At the LDA on r2SCAN+rVV10 geometries level, a free-standing ZrO₂ slab (parent phase: tetragonal P42/nmc, orientation: (101), cation layers: 6) (indexed on a 3.6 × 3.6 × 5.2 Å cell, bare, doped with 1 Mg for Zr and 1 O vacancy per 45 Å² cell, dopants in the second cation layer) (remark: not checked against measurements) shows a solution energy (taking up rock-salt MgO and giving off monoclinic ZrO2) of 0.381 eV per Mg and a change on doping in the vacuum-level step (face near the dopants minus far face) of -0.89 eV.